First-principles data

compound  symmetry  functional  magnetization M [μ_B/atom]
Li$_5$Tc$_3$O$_{13}$  P2$_1$  r2SCAN  0.00
Cr$_2$Co$_4$GeTe  P4/mmm  PBE  1.25
NaFeO$_3$  Fd$\bar{3}$m  PBE  0.60
VCo$_3$B$_2$  P6/mmm  PBE  0.00